Simulation summary

| Crystal | Symmetry | System | Theory | Remark | Result |
|---|---|---|---|---|---|
| hydroxyl-covered monoclinic HfO2(-111) with OH densities of 2.3 nm⁻² (terminal) and 2.3 nm⁻² (bridging) | - | O atom (bonded to C, and to 2 Hf of the surface) of intact adsorbed Cr(CO)6, surface coverage 0.76 nm⁻² | r²SCAN ΔSCF on r²SCAN+rVV10 geometries | not checked against measurements; a bond of the surface opens; less sure, as electrons probably drifted into a level that the hole pulls down | O 1s BE shift (reference: O attached to C in Cr(CO)6 vapor) -3.13 eV; O 1s core-level shift minus its initial-state part, relative to O bonded to C in gas-phase Cr(CO)6 -1.30 eV |
| (0001) face of hexagonal-phase La2O3 after hydroxylation, with OH at an areal density of 10.0 nm⁻² | - | surface O atom (bonded to 2 La, and to Ta of the adsorbate; 0.1 Å below the adsorbate-free surface's top heavy atom) beside the adsorbed product of the step O-H* + Ta(NtBu)(NEt2)3 → O-Ta(NtBu)(NEt2)2* + HNEt2, surface coverage 0.83 nm⁻² | r²SCAN ΔSCF on r²SCAN+rVV10 geometries | its lab check passed, but had no case like this; one of several forms of this termination; the surface is metastable, as it has a lower form; the substrate's O line converged slowly; the product may have lower forms; a little less sure, as it converged slowly | O 1s binding energy shift relative to the substrate peak 0.69 eV; final-state (screening) contribution to the O 1s binding energy shift from the substrate line 0.17 eV |
| amorphous InGaZnO4 | - | O atom (of those within 4 Å) whose 1s level changes most at interstitial H (charge -1) | r²SCAN ΔSCF | not checked against measurements; a learned potential made the glass; without the cell's charged background, about 0.2 eV higher per unit of positive charge; some sites aren't minima in HSE06; some sites include a lasting rearrangement of the glass; most sites probably have a lower form | ΔEB(O 1s) relative to the O average in the defect-free film (mean of 66 sites) -0.31 eV; minimum ΔEB(O 1s) over 66 sites, referenced to the mean for O in the defect-free film -1.22 eV; shift in O 1s core-electron binding energy (ΔCEBE) from the O average of the film without defects, maximum of 66 sites 0.81 eV; mean O 1s binding-energy shift of the 4 sites coordinated by 2 Ga and 1 Zn, referenced to the mean for O in the defect-free film -0.33 eV |
| W(110)/amorphous SiO2/W(110) with an excess of 1.8 O atoms nm⁻² | - | O atom (bonded to 2 Si at 1.61 to 1.67 Å with an angle of 126°; 2.4 Å from the defect's centre; 3.4 Å into the amorphous SiO2 from the electrode's outer plane) at an O vacancy (1.7 Å into the amorphous SiO2 from the electrode's outer plane) in a stack | LAK ΔSCF on r²SCAN geometries | atoms' shifts narrowly missed their lab check; one small model of the interface; the stack has a lower, rebuilt form; the shift's zero is unsure by a few tenths of an eV | ΔEB(O 1s) relative to the mean EB 3 to 5.5 Å from the metal in amorphous SiO2 without the defect -0.72 eV |
| HfO2/SiO2 on (001) Si0.75Ge0.25 coherently strained to silicon | - | O atom (bonded to 2 Si at 1.66 Å with an angle of 162°; 3.0 Å from the defect's centre; 2.7 Å into the amorphous SiO2 from the SiO2/HfO2 interface nearest the channel's lower face) at a Si dangling bond (backed by two Ge and one Si) with added OH (charge 0; 0.3 Å into the amorphous SiO2 from the Si0.75Ge0.25/SiO2 interface at the channel's lower face) in a stack | HSE06 ΔSCF | atoms' shifts narrowly missed their lab check; one small model of the interface; the alloy is an ordered stand-in | O 1s chemical shift relative to the same atom in the absence of the defect -0.17 eV |
| Ga-Zn-O in the amorphous phase (Ga:Zn at. ratio 1:5) | - | O atom (neighbours Zn at 1.91 Å (which has 4 O), Zn at 1.95 Å (4 O), Zn at 1.99 Å (4 O), Zn at 2.05 Å (4 O)), quenched structure 7, no defects | LAK ΔSCF on r²SCAN geometries | not checked against measurements; a learned potential made the glass | ΔEB(O 1s) with respect to the pristine-film O average 0.03 eV |
| bare Cu(111) slab | - | O atom (in C4H10AlO; bonded to C and Al, and to Cu of the surface) of the adsorbed product of the step AlMe2(OiPr) → AlMe(OiPr)* + Me*, surface coverage 1.14 nm⁻² | RPBE ΔSCF on r²SCAN+rVV10 geometries | not checked against measurements; the product may have lower forms | core-level O 1s binding-energy shift (relative to O bonded to C and Al in gaseous AlMe2(OiPr), after adding the adsorbate-free surface's work function) -1.04 eV |
| HfO2/SiO2/Si(110) | - | O atom (bonded to 2 Si at 1.62 to 1.63 Å with an angle of 132°; 2.6 Å from the defect's centre; 2.2 Å into the amorphous SiO2 from the SiO2/HfO2 interface nearest the channel's upper face) at an O vacancy (charge 0; 1.0 Å into the amorphous SiO2 from the SiO2/HfO2 interface nearest the channel's upper face) in a stack | PBEsol ΔSCF on HSE06 geometries | atoms' shifts narrowly missed their lab check; one small model of the interface | O 1s chemical shift relative to the same atom in the absence of the defect -0.58 eV; initial-state contribution to the O 1s core-level shift relative to the same atom without the defect -0.34 eV; final-state component of the O 1s CLS vs. the same atom in the defect-free cell -0.24 eV |
| amorphous In-Ga-Zn oxide (In:Ga:Zn = 1:2:1) | - | hydroxyl's O at interstitial H (charge +1) | LAK ΔSCF on r²SCAN geometries | a learned potential made the glass; without the cell's charged background, about 0.2 eV higher per unit of positive charge; some sites include a lasting rearrangement of the glass | ΔEB(O 1s) relative to the O average in the defect-free film (mean of 32 sites) 1.61 eV; minimum ΔEB(O 1s) over 32 sites, referenced to the mean for O in the defect-free film 0.92 eV; shift in O 1s core-electron binding energy (ΔCEBE) from the O average of the film without defects, maximum of 32 sites 2.46 eV; O 1s ⟨ΔEb⟩ over the 8 sites with bonds to 2 Ga (zero at the mean O binding energy of the film without defects) 1.91 eV; mean O 1s binding-energy shift of the 5 sites coordinated by 1 Ga and 1 Zn, referenced to the mean for O in the defect-free film 1.57 eV; mean O 1s binding-energy shift of the 3 sites coordinated by 2 In and 1 Zn, referenced to the mean for O in the defect-free film 1.47 eV |
| cubic O3Y2 | Ia-3, No. 206 | oxygen–yttrium divacancy (Va(O)–Va(Y)), charge -3, on the Y site with 6 O at 2.28 Å, atom: O with 3 Y at 2.13 to 2.24 Å, 2.6 Å from the defect | PBEsol ΔSCF on r²SCAN geometries | such values missed their lab check | O 1s core-level shift relative to the perfect crystal -1.47 eV |
| interface model of monoclinic HfO2(001) on a-SiO2 | - | O atom (bonded to 4 Hf at 2.17 to 2.22 Å; 3.2 Å from the defect's centre; 2.6 Å into the monoclinic HfO2 from the interface) at an O vacancy (charge +1; spin moment 1 μB; 0.8 Å into the monoclinic HfO2 from the interface) in a stack | r²SCAN ΔSCF on HSE06 geometries | atoms' shifts narrowly missed their lab check; one small model of the interface; the mean of any spin-split line | EB(O 1s) − mean EB(O 1s, interior of defect-free monoclinic HfO2) 0.37 eV |
| SiO2 film on the Si(001) substrate | - | O atom (bonded to 2 Si at 1.63 to 1.64 Å with an angle of 149°; 1.6 Å from the defect's centre; 0.7 Å into the Si from the interface) at a Si dangling bond (backed by two Si and one O) (charge 0; spin moment 1 μB; 1.3 Å into the Si from the interface) in a stack | PBEsol ΔSCF on HSE06 geometries | atoms' shifts narrowly missed their lab check; one small model of the interface; the mean of any spin-split line | O 1s chemical shift relative to the same atom in the absence of the defect -0.09 eV |